## baddeleyite-type HfO2, B interstitial, net spin 1 μB at charge -2 and 0 μB at charge -3, in a metastable form at charge -2
HSE06 results
remark: one charge is never the lowest (negative U); such barriers missed their lab check, and real ones can be far lower
classical capture barrier from the configuration-coordinate curves (electron capture at charge -2): 0.03 eV
Marcus capture barrier (electron capture at charge -2): 0.02 eV